First-principles data

Compound & Theory & Remark & Result \\
\hline
Re diffusion along the (11-22)[1-100] symmetric tilt grain boundary in hcp Ru & RPBE & the same calculation in r2SCAN missed its lab check & energy of the substitutional Re above the most stable state of Re there 0.00 eV; energy of the pair of substitutional Re and a vacancy on Ru sites above the most stable state of Re there 2.15 eV \\
Re diffusion in bulk Mo & GGA-PBEsol & the same calculation in r2SCAN missed its lab check & energy of the substitutional Re above the most stable state of Re there 0.00 eV; energy of the pair of substitutional Re and a vacancy on Mo sites above the most stable state of Re there 2.83 eV \\